DFT results

the aqueous cleavage of the Si-Si bond of SiH2(OH)-SiH2CH3 (a cluster model of carbon-doped silicon) by water (3 further explicit waters, in pure water, direct path with no adduct) was studied in DLPNO-CCSD(T)/CBS//B3LYP-D4 plus ωB97M-V/SMD solvation (remark: this method missed its lab check), where its ΔG‡ at 25 °C (maximum rise in G from the reactants or any prior minimum) equals 141.1 kJ mol⁻¹ and its log10(k_Eyring/s⁻¹) per bond at 25 °C in pure water equals -11.9.
the aqueous cleavage of the Si-Ge bond of SiH2F-GeH3 (a cluster model of SiGe) by F⁻ (3 further explicit waters, etchant at 1 mol/L, associative path) was studied in r²SCAN-D4/SMD//B3LYP-D4 (remark: this method missed its lab check; ωB97M-V's barriers for Ge and SiGe are far above those from measured etch rates), where its ΔG‡ at 25 °C (maximum rise in G from the reactants or any prior minimum) equals 45.7 kJ mol⁻¹ and its lg(k/s⁻¹) per bond from Eyring theory at 25 °C and c(etchant) = 1 mol/L equals 4.8.